Computed values

With harmonic transition-state theory on RPBE//rev-vdW-DF2, we obtain for the reaction TiCp(NH)Cl* → TiCpCl* + NH* on N/Ti-terminated TiN(100) a log10 of the forward rate constant in s⁻¹ (200 °C) of -12.9, a log10 of the forward rate constant in s⁻¹ (300 °C) of -8.4, a log10 of the forward rate constant in s⁻¹ (400 °C) of -5.2 and a log10 of the backward rate constant in s⁻¹ (300 °C, per site at unit coverages) of 5.2.

Calculations on the gas-phase dissociative ionization e⁻ + GaCl2(NMe2) → GaCl(NMe2)⁺ + Cl + 2 e⁻ with CCSD(T)//ωB97X-D3(BJ) (remark: not checked against measurements) yield a thermochemical threshold energy at 0 K of 11.61 eV.